DFT results

Formula  Space group  Case  Functional  Remark  Volume [Å³ per atom]
Li4O4Re  I4/m, no. 87  -  CHGNet 0.3.0 (machine-learned potential)  doubtful: it relaxed to a cell whose proportions differ from the given one's by over 8%  9.7
W2MoO9  Cmmm  +1% uniaxial strain along [100]  PET-OMat-S (machine-learned potential)  -  15.6
HfNbO6Sr2  P4/mmm, no. 123  P = 6 GPa  r2SCAN+D3(BJ)-ATM  -  13.1
CdO6Sn5  P4mm, no. 99  -  r2SCAN+D3(BJ)  -  17.1
ordered ThNBr0.5Cl0.5  P21/m, no. 11  biaxial ε_∥ = -3%, (001) plane  PBEsol  -  18.9
CsI6RbTe  F-43m, no. 216  uniaxial strain ε = +4.5% along [001]  PET-OMat-S (machine-learned potential)  -  49.3
ordered GaP0.5As0.25Sb0.25  Amm2, no. 38  -  PBE  -  23.7
TiReSi  P-62m  +1% uniaxial strain along [0001]  optB88-vdW  -  14.6